Calculated properties

[r²SCAN+rVV10] Pmn21 AgCu2PS4(110) on F-43m ScPtSb(100): separation work = 0.731 J m-2, shortest interatomic distance across the interface = 2.40 Å, interfacial dipole energy = 0.0352 eV
[r²SCAN+rVV10 with HSE06 band edges] tetragonal Zr3GeO8 (001) on hexagonal ZnO (10-10): valence band offset (film relative to the substrate) = -1.08 eV, conduction band offset (film relative to the substrate) = 2.11 eV
[r²SCAN+rVV10] cubic InP (110) covered by orthorhombic SrH2 (001): separation work = 0.831 J m-2, shortest interatomic distance across the interface = 1.85 Å, interfacial dipole energy = -2.25 eV
[r²SCAN+rVV10] R-3c CaCO3(10-14) on P21 AsS2(100): separation work = 0.278 J m-2, shortest interatomic distance across the interface = 2.85 Å, interfacial dipole energy = 0.128 eV
[HSE06+SOC] junction between Ge0.96875Si0.03125 and Ge, (110) orientation, at the in-plane lattice constant of Si: conduction band offset (second layer relative to the first layer) = 0.00189 eV, calculated band gap E_g of the second layer = 0.173 eV
[r²SCAN+rVV10 with HSE06 band edges] rhombohedral CuRhO2 (01-12) on tetragonal Ba3TiS5 (001): valence band offset (film relative to the substrate) = -0.680 eV, conduction band offset (film relative to the substrate) = -0.592 eV
[r²SCAN+rVV10] cubic CaF2 (110) covered by cubic ZnTe (110): separation work = 0.252 J m-2, shortest interatomic distance across the interface = 1.94 Å, interfacial dipole energy = 1.90 eV
[r²SCAN+rVV10] cubic Ir (110) covered by cubic Co2MnGe (110): separation work = 4.79 J m-2, shortest interatomic distance across the interface = 2.50 Å, work function of the film minus that of the substrate = -0.415 eV
[r²SCAN+rVV10] orthorhombic NdRhO3 (100) covered by hexagonal GaN (11-20): separation work = 1.89 J m-2, shortest interatomic distance across the interface = 1.49 Å, interfacial dipole energy = 0.680 eV
[r²SCAN+rVV10 with HSE06 band edges] tetragonal CuInTe2 (110) on tetragonal SrO2 (001): valence band offset (film relative to the substrate) = 1.95 eV, conduction band offset (film relative to the substrate) = -1.92 eV
[r²SCAN+rVV10] cubic TaN (100) covered by cubic K (110), fit 2: separation work = 0.567 J m-2, shortest interatomic distance across the interface = 2.82 Å, work function of the film minus that of the substrate = -0.589 eV
[r²SCAN+rVV10] Pm-3m ScPt3(110) on Fm-3m Na2O(110), fit 4: shortest interatomic distance across the interface = 1.97 Å, interfacial dipole energy = 1.37 eV
[r²SCAN+rVV10 with HSE06 band edges] monolayer ZrSe3/Bi (0001) (remark: the sheet didn't stay whole; this method failed a lab check: a barrier's change between two contacts, against spectra): n-type barrier height = 0.872 eV, p-type barrier height = 0.352 eV
[r²SCAN+rVV10 with HSE06 band edges] rhombohedral MoS2 (0001) on hexagonal BN (0001): valence band offset (film relative to the substrate) = 0.887 eV, conduction band offset (film relative to the substrate) = -3.22 eV
[r²SCAN+rVV10] cubic CdTe (110) covered by tetragonal MnF2 (100): separation work = 0.473 J m-2, shortest interatomic distance across the interface = 2.35 Å, interfacial dipole energy = 0.307 eV
[r²SCAN+rVV10 with HSE06 band edges] hexagonal Dy (10-11)/cubic BN (110) stack (remark: this method failed a lab check: a barrier's change between two metals on one substrate; 4f levels left out): n-type barrier height = 2.62 eV, p-type barrier height = 3.17 eV